Calculations on RuCr2NbN2 [P4mm] with PBE yield an average volume per atom of 11 A^3/atom.